First-principles data

PdRu₃Ge₂Si₂ (Pm) by GGA-PBEsol => E_f -0.5 eV/atom
CoAuAl₃ (P3m1), uniaxial [0001] strain of -1% by LDA => average volume per atom 15 Å³ per atom
CdSbGaS₄ (I-4) by GGA-PBEsol => average volume per atom 25 Å³ per atom
ScInGa2O6 (P-3m1) by MACE-MPA-0+D3(BJ) (machine-learned potential) => G_VRH 75.86 GPa, Young's modulus (Voigt–Reuss–Hill average) 198.6 GPa, C11 262.4 GPa, C12 139.9 GPa, C13 124.3 GPa, C33 256.7 GPa